Calculated properties

1. A15 Mo₃Ir, Ta_Mo defect, 8.33% Ta: GGA-PBEsol density of states within about 0.4 eV of the Fermi level 1.056 states/eV per atom
2. SrCaTe4 (space group P4/nbm): HSE density 5.335 g/cm³, mean distance to the nearest neighbour 2.974 Å, lattice constant a 6.944 Å, lattice constant c 8.238 Å, mean distance from Sr to its 8 nearest neighbours 3.437 Å
3. NaScS₂(112̄0) surface (space group R3̄m), 5.6 Å film: r2SCAN+rVV10 electron affinity 3.30 eV
4. Zr2V3Al (space group R-3m), neutral Al vacancy, 24-atom cell: HSEsol density of states within about 0.4 eV of the Fermi level 1.177 states/eV per atom
5. La2Cu2O5 (space group Pbam), (010) surface, 10.4 Å film: HSE (remark: doubtful: it includes the strain energy of another functional's geometry) surface energy 0.51 J/m²
6. MgInBr₃(0 1 0) surface (space group Pnma), 7.8 Å film: HSEsol electron affinity 2.81 eV
7. Mn₂Zn₅Ga (space group Pbam), Hᵢ× defect, 32-atom cell, from the pure elements: GGA-PBEsol formation energy 0.42 eV
8. BaLaNO (space group Pmc2₁), V_Ba× defect, 32-atom cell, from the pure elements: MACE-MPA-0 (machine-learned potential) (remark: doubtful: it relaxed to a cell whose proportions differ from the given one's by over 8%) formation energy 2.86 eV